When tetragonal InLi$_{2}$Cl$_{5}$ in No. 87 is calculated with LDA (remark: doubtful), the directionally averaged hole effective mass (harmonic mean) is 3.266 m_0. We ran r2SCAN+rVV10 on orthorhombic YGaLuN$_{3}$ in No. 44 and found that its directionally averaged hole effective mass (harmonic mean) is 0.455 m_0. We ran r2SCAN on monoclinic ordered Si$_{0.5}$Ge$_{2.5}$N$_{4}$ in No. 6 (+1.6% equibiaxial strain in (001)) (remark: doubtful) and found that its directionally averaged hole effective mass (harmonic mean) is 1.583 m_0. When trigonal AlYN$_{2}$ in No. 156 is calculated with PBEsol, the directionally averaged hole effective mass (harmonic mean) is 1.718 m_0. When tetragonal ordered Hf$_{0.75}$Zr$_{0.25}$O$_{2}$ in No. 111 is calculated with PW91 (remark: doubtful), the directionally averaged hole effective mass (harmonic mean) is 1.743 m_0. We ran GFN1-xTB (tight binding) on monoclinic ordered W$_{0.5}$Mo$_{0.5}$S$_{1.5}$Se$_{0.5}$ in No. 8 (remark: doubtful: it relaxed to a cell whose proportions differ from the given one's by over 8%) and found that its directionally averaged hole effective mass (harmonic mean) is 0.818 m_0. When monoclinic ordered In$_{0.75}$Al$_{0.25}$N in No. 6 is calculated with GLLB-SC, the directionally averaged hole effective mass (harmonic mean) is 0.275 m_0. When rhombohedral ZrAl$_{2}$MgO$_{6}$ in No. 155 is calculated with PBEsol, the directionally averaged hole effective mass (harmonic mean) is 0.860 m_0. We ran PBE+D3(BJ) on trigonal ordered SnS$_{1.5}$Se$_{0.5}$ in No. 156 and found that its directionally averaged hole effective mass (harmonic mean) is 0.568 m_0. We ran LDA on an atomically thin sheet of PtSnS$_{4}$ (uniaxially strained by +2% along a shortest lattice vector) and found that its directionally averaged hole effective mass (harmonic mean) is 0.479 m_0. When trigonal Pb$_{6}$SeS$_{2}$Te$_{3}$ in No. 157 is calculated with r2SCAN, the directionally averaged hole effective mass (harmonic mean) is 0.503 m_0. We ran PBE on trigonal Ga$_{2}$InBiO$_{6}$ in No. 164 and found that its directionally averaged hole effective mass (harmonic mean) is 2.082 m_0.